r2SCAN+SOC predicts that a V_Pt[0] center (site 2 of 3) in Pt2RhMg3 [P-3m1] (48-atom cell, from the pure elements) (remark: doubtful: it includes the strain energy of another functional's geometry) has an energy of formation of 1.79 eV.
OFR2 gives a P_Ga[0] center (site 5 of 6) in ordered GaP0.5Sb0.5 [P1] (24-atom cell, from the pure elements) (remark: doubtful: it includes the strain energy of another functional's geometry) an energy of formation of 2.01 eV.
PBEsol+DMFT predicts that Ni3Cu2Co2 [P-1] has a largest paramagnetic-state d-shell local moment at long times of 1.179 μ_B, a largest instantaneous d-shell moment m_inst of 1.701 μ_B and a ratio of the quasiparticle effective mass to the band mass of 2.811.
PBEsol+D3 gives SnZn3Si2O9 [C2] (remark: doubtful: it includes the strain energy of another functional's geometry) a formation energy from the elements of -1.96 eV atom⁻¹.
HSE06 hybrid DFT gives a V_Te[0] center (site 2 of 2) in BiAg5Te6 [C2/m] (36-atom cell) (remark: doubtful: the cells may differ in a second way, such as a distortion that only some of them made, so their differences needn't come from the stated change) a DOS near EF (about ±0.4 eV) of 0.419 states/eV per atom.
optB86b-vdW gives the (110) facet of CuPdV3 [I4mm] (8.5 Å film) a WF of 4.84 eV.
PBEsol+DMFT predicts that Ni2Rh7 [P-31m] has a largest paramagnetic-state d-shell local moment at long times of 0.247 μ_B, a largest instantaneous d-shell moment m_inst of 1.310 μ_B and a ratio of the quasiparticle effective mass to the band mass of 1.414.
HSE12s gives a Be_Ge center in Cu2GeTe3 [Cm] (1 in 5) a DOS near EF (about ±0.4 eV) of 0.230 states/eV per atom.
PET-OMat-S (machine-learned potential) predicts that a neutral Si-on-Sn antisite in SnSi5 [Cmc21] (36-atom cell, Si-rich) has an energy of formation of 0.59 eV.
PET-OMAD-S (machine-learned potential) predicts that the (10-10) facet of BiKS2 [P-3m1] (7.0 Å film) has a γ_surf of 0.30 J m-2.
r2SCAN meta-GGA gives a neutral Sb vacancy (next to 3 Al and 1 Ga) in Ga2AlSb3 [P63mc] (36-atom cell) (remark: doubtful) a net spin magnetic moment per cell of 1 μ_B.
r2SCAN meta-GGA predicts that Al substituting for Ga in Ti3GaC [R-3m] (1 in 7) has a unit-cell edge length a of 5.868 Å, a lattice constant c of 7.185 Å, an average bond length at the dopant site (12 nearest neighbors) of 2.941 Å and a relative variation of the volume per atom of 0.216 %.